Computed values

compound; space group; method; formation energy [eV/atom]
MnAgIn₂S₄; I4̄2m; PBEsol; -0.4